Simulation summary

When the reaction Ru(tmm)(CO)3 → Ru(tmm)(CO)2* + CO (Ru(tmm)(CO)3 = tricarbonyl(trimethylenemethane)ruthenium) at a full inhibitor layer of aniline (bound by aniline → C6H6N* + H*; 1.4 per nm²), less one molecule per cell, on amorphous SiO2 after drying, with exposed, strained Si and a free OH coverage of 1.4 per nm² (at a gas pressure of 10 Pa, in a 1.45 nm² simulation cell) is calculated with transition-state theory on HSE06-D3(BJ)//r2SCAN+rVV10 (remark: not checked against measurements; an unconfirmed saddle; one patch of a glass that a learned potential made; the slab has a lower form; with estimated vibrations), the log10 of the net rate per site in s⁻¹ at 150 °C, ignoring competing reactions is -15.3, the log10 of the net rate per site in s⁻¹ at 250 °C, ignoring competing reactions is -12.6 and the log10 of the net rate per site in s⁻¹ at 350 °C, ignoring competing reactions is -10.7.
When the reaction N-H* + PH2(tBu) → N-PH(tBu)* + H2 (PH2(tBu) = (tert-butyl)phosphine) on amorphous Si3N4 with 4.3 NH2 and 4.3 NH per nm² (1.16 nm² cell, gas at 10 Pa) is calculated with transition-state theory on rev-vdW-DF2//r2SCAN+rVV10 (remark: this method missed its lab check on sticking probabilities; its edge-sharing tetrahedra may be unusually reactive; one patch of a glass that a learned potential made; the slab has a lower form; with estimated vibrations), the log10 of the net rate per site in s⁻¹ at 150 °C, ignoring competing reactions is -21.1, the log10 of the net rate per site in s⁻¹ at 250 °C, ignoring competing reactions is -17.3, the log10 of the net rate per site in s⁻¹ at 350 °C, ignoring competing reactions is -14.7 and the log10 of the net rate per site in s⁻¹ at 450 °C, ignoring competing reactions is -12.8.
We ran transition-state theory on optB88-vdW//r2SCAN+rVV10 on the reaction [C2H3O2]* + Ru(EtCp)(dmpd) → dmpd* + [C2H3O2]Ru(EtCp)* (Ru(EtCp)(dmpd) = (2,4-dimethylpentadienyl)(ethylcyclopentadienyl)ruthenium) at a full inhibitor layer of acetic acid (bound by AcOH → C2H3O2* + ½ H2; 7.6 per nm²), less one molecule per cell, on clean ruthenium (0001) surface (at a gas pressure of 10 Pa, in a 1.57 nm² simulation cell) (remark: not checked against measurements; from a constrained structure, not a true saddle; the final products' energy is unknown; with estimated vibrations) and found that its log10 of the net rate per site in s⁻¹ at 150 °C, ignoring competing reactions is -48.7, its log10 of the net rate per site in s⁻¹ at 250 °C, ignoring competing reactions is -39.6 and its log10 of the net rate per site in s⁻¹ at 350 °C, ignoring competing reactions is -33.4.
When the reaction O-H* + Hf(NMe2)4 → O-Hf(NMe2)3* + HNMe2 (Hf(NMe2)4 = tetrakis(dimethylamido)hafnium) at a full inhibitor layer of butylamine (bound by BuNH2 + OH* → C4H10N* + H2O; 4.2 per nm²) on amorphous HfO2 surface with an OH density of 6.7 nm⁻² (at a gas pressure of 10 Pa, in a 1.19 nm² simulation cell) is calculated with transition-state theory on ωB97M-V//r2SCAN+rVV10 (remark: not checked against measurements; a surface atom is drawn up, over an unknown barrier; an unconfirmed saddle; one patch of a glass that a learned potential made; with estimated vibrations), the log10 of the net rate per site in s⁻¹ at 150 °C, ignoring competing reactions is -24.8, the log10 of the net rate per site in s⁻¹ at 250 °C, ignoring competing reactions is -21.1 and the log10 of the net rate per site in s⁻¹ at 350 °C, ignoring competing reactions is -18.6.